vacuum-separated Hf0.5Zr0.5O2 (001) slab containing 6 cation planes and constructed from the non-centrosymmetric orthorhombic structure (space group Pca2_1), bare slab with optimized in-plane lattice, c as the polar axis, Hf planes alternating with Zr planes, areas and positive/negative faces defined as cut | PBEsol on r2SCAN+rVV10 geometries (remark: not checked against measurements) | bulk energy of the parent phase with respect to monoclinic P21/c bulk: 55.8 meV per cation
a free-standing (011) film of 7 cation layers cut from polar orthorhombic (Pca21) ZrO2, polar axis c, bare | one-shot HSE06 on r2SCAN+rVV10 orbitals and geometries (remark: not checked against measurements) | bulk energy of the parent phase with respect to monoclinic P21/c bulk: 62.4 meV per cation
vacuum-separated HfO2 (101) slab containing 8 cation planes and constructed from the non-centrosymmetric orthorhombic structure (space group Pca2_1), polar c axis, coverage of 1 HF per 36 Å² on each face | PBEsol on r2SCAN+rVV10 geometries (remark: not checked against measurements) | bulk energy of the parent phase with respect to monoclinic P21/c bulk: 60.0 meV per cation